DFT results

crystal	system	theory	remark	quadrupole coupling eQVzz/h of ⁶⁹Ga [MHz]	net spin on the atom (in its Voronoi cell) [electrons]
GaN	F_N–Ca_Ga complex, charge 0, spin 1/2, about C1 symmetry, nucleus: Ga with 4 N at 1.93 to 1.95 Å, 3.12 Å from the atom with the most spin	DD-PBE0 on HSE06 geometries	this charge is never the stable one	2.94	0.012